We ran DFT-PBEsol on the (010) face of Co-Ni-Cu compound CoNiCu4 (space group Cm) (3.7 Å thick film) and found that its WF is 4.62 eV.

We ran DFT-PBEsol on the (100) face of NpAsTe (space group P4/nmm) (10.1 Å thick film) and found that its WF is 4.04 eV.